Computed values

[DFT (r2SCAN)] tetragonal Sc3Ru2Ga (P4/mmm), -1% (001) biaxial strain: strain along the (001) plane normal = 0.971 %
[DFT-PBEsol] tetragonal Pr2Zr2O5S2 (I4/mmm), +3% (001) biaxial strain: strain along the (001) plane normal = -2.570 %
[DFT (r2SCAN)] ZrSnSi2O8 (I-4), +1.5% biaxial strain in the (001) plane: strain along the (001) plane normal = -1.526 %
[DFT-PBEsol] K2PtBr6 (P4/mnc), +0.75% biaxial strain in the (001) plane: strain along the (001) plane normal = -0.748 %
[DFT (r2SCAN)] tetragonal Hf5RhRu4 (P4/mmm), -2% (001) biaxial strain: strain along the (001) plane normal = 1.714 %
[DFT (r2SCAN)] tetragonal Ta8Co2AlGa (P422), -1% (001) biaxial strain: strain along the (001) plane normal = 0.604 %
[DFT-PBEsol] tetragonal Nb2MnFeIr2Al2 (P-4m2), +0.75% (001) biaxial strain: strain along the (001) plane normal = -0.783 %
[DFT (r2SCAN)] tetragonal Nb5W4 (I4/mmm), -1% (001) biaxial strain: strain along the (001) plane normal = 1.013 %